Simulation summary

- (101) surface of α-cristobalite SiO2 with a single-silanol density of 4.9 nm⁻², surface O atom (bonded to Si, and to Mo of the adsorbate; 0.5 Å below the adsorbate-free surface's top heavy atom) beside the adsorbed product of the step O-MoCl4* + NH3 → O-MoCl3(NH2)* + HCl (earlier: MoCl5 binds at O-H and loses Cl as HCl), adsorption density 0.61 nm⁻²: r²SCAN on r²SCAN+rVV10 geometries (remark: the product may have lower forms) atoms-in-molecules (AIM) charge on O in the ground state -1.24 e, Bader charge of O with the core hole (hole charge included) -0.78 e